{"compound": "fcc nickel(111) surface", "system": "6.0 Å film", "method": "DFT-PBEsol", "electronic density of states near the Fermi level (within about 0.2 eV) [states/eV per atom]": 1.859, "spin polarisation near the Fermi level [%]": -83.07, "largest local magnetic moment (spin contribution) [μ_B]": 0.742}
{"compound": "CdIn2", "space_group": "C2/m", "method": "PBE+D3", "remark": "doubtful", "electronic density of states near the Fermi level (within about 0.2 eV) [states/eV per atom]": 0.479, "⟨vF⟩ [10⁵ m/s]": 11.22}
{"compound": "silicon ditelluride", "space_group": "P-3m1", "system": "nanosheet, 5 layers", "method": "DFT (LDA)", "electronic density of states near the Fermi level (within about 0.2 eV) [states/eV per atom]": 0.487}
{"compound": "ZrTa2C3(10-10) surface", "space_group": "P-3m1", "system": "11.0 Å film", "method": "DFT-PBE", "electronic density of states near the Fermi level (within about 0.2 eV) [states/eV per atom]": 0.288}
{"compound": "thorium monoantimonide", "system": "film, in (001) orientation,, about 13 Å thick, with As for the outermost Sb", "method": "r2SCAN+rVV10", "electronic density of states near the Fermi level (within about 0.2 eV) [states/eV per atom]": 0.744}
{"compound": "HfZr2N3(10-10) surface", "space_group": "P-3m1", "system": "11.1 Å film", "method": "DFT-PBEsol", "electronic density of states near the Fermi level (within about 0.2 eV) [states/eV per atom]": 0.366}
{"compound": "GeSi2C2Sn", "space_group": "I-4m2", "method": "DFT-PBEsol", "electronic density of states near the Fermi level (within about 0.2 eV) [states/eV per atom]": 0.185}
{"compound": "TiTaSiGe", "space_group": "Cm", "system": "(010) surface, 3.6 Å film", "method": "DFT-PBE", "electronic density of states near the Fermi level (within about 0.2 eV) [states/eV per atom]": 1.034}
{"compound": "Cu3Al2(001) surface", "space_group": "C2/m", "system": "10.3 Å film", "method": "DFT-PBEsol", "electronic density of states near the Fermi level (within about 0.2 eV) [states/eV per atom]": 0.319}
{"compound": "tungsten mononitride", "system": "film, in (11-20) orientation,, about 7 Å thick, with Cr for the outermost W", "method": "revPBE", "electronic density of states near the Fermi level (within about 0.2 eV) [states/eV per atom]": 0.368, "spin polarisation near the Fermi level [%]": 59.87, "largest local magnetic moment (spin contribution) [μ_B]": 2.273}
{"compound": "Fe2Ni", "space_group": "C2/m", "system": "(100) surface, 18.4 Å film", "method": "DFT-PBEsol", "electronic density of states near the Fermi level (within about 0.2 eV) [states/eV per atom]": 0.955, "spin polarisation near the Fermi level [%]": -25.00, "largest local magnetic moment (spin contribution) [μ_B]": 2.776}
{"compound": "LiFeP(100) surface", "space_group": "P4/nmm", "system": "3.6 Å film", "method": "DFT-PBE", "remark": "doubtful", "electronic density of states near the Fermi level (within about 0.2 eV) [states/eV per atom]": 1.006}